DFT results

When the reaction Ge-O-H* + ZrCl4 → Ge-O-ZrCl3* + HCl (next cycle's ligand exchange; following O-H* + GeCl4 → O-GeCl3* + HCl and then O-GeCl3* + H2O → O-GeCl2(OH)* + HCl and then O-GeCl2(OH)* + H2O → O-GeCl(OH)2* + HCl and then O-GeCl(OH)2* + H2O → O-Ge(OH)3* + HCl; the grafted Ge is bonded to one O of the surface) on α-cristobalite SiO2(101) with 4.9 single silanols per nm² (1.63 nm² cell) is calculated with RPBE//r2SCAN+rVV10 (remark: not checked against measurements), the reactant adsorption energy (negative if bound) is -0.05 eV, the reaction energy from separated reactants to separated products is 0.25 eV, the E_rxn at the preferred site among those considered (non-interacting reactants to non-interacting products) is 0.39 eV, the reaction energy ΔE from non-interacting reactants to adsorbed products, desorption not included is 0.42 eV and the desorption energy of the gas-phase product is -0.17 eV.